Formula & Symmetry & Case & Theory & Result \\
\hline
lutetium osmium silicide (LuOsSi₃) & I4mm, no. 107 & spin-orbit: if heavy & Eliashberg theory (on r2SCAN's linear response, with PBEsol's spin-orbit correction) & clean-limit coherence length (r2SCAN, with any SOC correction) 98 nm; relative spread of the superconducting gap over the Fermi surface (r2SCAN, with any SOC correction) 45 %; λ⟨ω²⟩ (r2SCAN, with any SOC correction) 386 meV² \\
Ta3Nb3Sn2 & Amm2 & - & Eliashberg theory (on r2SCAN's linear response, with PBEsol's spin-orbit correction) & clean-limit coherence length (r2SCAN, with any SOC correction) 96 nm; λ⟨ω²⟩ (r2SCAN, with any SOC correction) 146 meV²; logarithmic average phonon frequency ω_log 12.3 meV \\
TlSn₂AsTe₂ & P-3m1, no. 164 & spin-orbit: if heavy & Eliashberg theory (on r2SCAN's linear response, with PBEsol's spin-orbit correction) & clean-limit coherence length (r2SCAN, with any SOC correction) 80 nm; relative spread of the superconducting gap over the Fermi surface (r2SCAN, with any SOC correction) 18 %; λ⟨ω²⟩ (r2SCAN, with any SOC correction) 91 meV² \\
Laves phase Mg₂Ir₃Si & - & spin-orbit: if heavy & Eliashberg theory (on r2SCAN's linear response, with PBEsol's spin-orbit correction) & clean-limit coherence length (r2SCAN, with any SOC correction) 10 nm; relative spread of the superconducting gap over the Fermi surface (r2SCAN, with any SOC correction) 44 %; λ⟨ω²⟩ (r2SCAN, with any SOC correction) 228 meV² \\
CoIrSi4 & I41/amd & spin-orbit: if heavy & Eliashberg theory (on r2SCAN's linear response, with PBEsol's spin-orbit correction) & clean-limit coherence length (r2SCAN, with any SOC correction) 130 nm; relative spread of the superconducting gap over the Fermi surface (r2SCAN, with any SOC correction) 42 %; λ⟨ω²⟩ (r2SCAN, with any SOC correction) 452 meV² \\
Tl-Sn compound TlSn₄ & R-3m, no. 166 & spin-orbit: if heavy & Eliashberg theory (on r2SCAN's linear response, with PBEsol's spin-orbit correction) & clean-limit coherence length (r2SCAN, with any SOC correction) 149 nm; relative spread of the superconducting gap over the Fermi surface (r2SCAN, with any SOC correction) 28 %; λ_ep⟨(ħω)²⟩ 69 meV² \\
scandium hafnium nitride (ScHf₂N₂) & Immm, no. 71 & - & Eliashberg theory (on r2SCAN's linear response, with PBEsol's spin-orbit correction) & clean-limit coherence length (r2SCAN, with any SOC correction) 108 nm; λ⟨ω²⟩ (r2SCAN, with any SOC correction) 750 meV²; r2SCAN logarithmically averaged phonon energy ħω_log, with the spin-orbit coupling correction if any 24.8 meV \\
yttrium rhenium silicide (YRe₄Si₂) & Cmmm, no. 65 & spin-orbit: if heavy & Eliashberg theory (on r2SCAN's linear response, with PBEsol's spin-orbit correction) & clean-limit coherence length (r2SCAN, with any SOC correction) 46 nm; relative spread of the superconducting gap over the Fermi surface (r2SCAN, with any SOC correction) 30 %; λ⟨ω²⟩ (r2SCAN, with any SOC correction) 361 meV²; B_c(0 K) 74 mT \\